Compound; Symmetry; Functional; Remark; Magnetic moment per atom [μB/atom]; lab value
NiPdI4; C2/m; r2SCAN+U+rVV10; -; 0.00; -
IrGaLaO6; P-31c, trigonal; r²SCAN; -; 0.00; -
C12H16N4Na; C2/c, monoclinic; r2SCAN+rVV10; -; 0.00; -
LaCu2O4; I41/a; r²SCAN; -; 0.00; -
SnGa2Sr6; Immm, orthorhombic; r²SCAN; -; 0.00; -
body-centered cubic columbium; -; r2SCANh; -; 0.00; -
In2La6C; Fm-3m, cubic; r²SCAN; -; 0.00; -
NpInPb2Br8; P2/m, monoclinic; r2SCAN+rVV10; -; 0.33; -
CoAg2K3F9; P-1, triclinic; r2SCAN+U; -; 0.00; -
TaCa5N4F2; Amm2, orthorhombic; r²SCAN; -; 0.00; -
Ba2RhZn; P63/mmc; r2SCAN+rVV10; -; 0.00; -
hexagonal close-packed thulium; -; r2SCAN+D3; 4f moments left out; 0.59; saturation moment per atom 7.14 μB
PtBa6P2; C2/m, monoclinic; r2SCAN+rVV10; -; 0.00; -
RhBa4; P2/m, monoclinic; r2SCAN+rVV10; -; 0.02; -
PtRhBa4; P21/c, monoclinic; r²SCAN; -; 0.00; -
Ca2Sr7Ba2; C2/m, monoclinic; r²SCAN; -; 0.00; -
ZnNi4Sr5; C2/m, monoclinic; r²SCAN; -; 0.00; -
PtSc3N; Cmcm, orthorhombic; r²SCAN; -; 0.00; -
PtBa4N; C2/m, monoclinic; r2SCAN+rVV10; -; 0.00; -
Cs3ScNp2S6; C2/m; r2SCAN+rVV10; -; 0.00; -
GaSrBa2; P4/mmm, tetragonal; r²SCAN; -; 0.00; -
Al3Na4Si3O12; P-43n, cubic; r²SCAN; -; 0.00; -
CaSnIrO6; P-31c; r²SCAN; -; 0.00; -
Ba2PtAl2; R-3m; r²SCAN; -; 0.00; -